First-principles data

[r²SCAN] Hf3S4Te2 in P-3m1, neutral H interstitial, 36-atom cell, from the pure elements (remark: doubtful: it includes the strain energy of another functional's geometry): energy of formation = 1.1 eV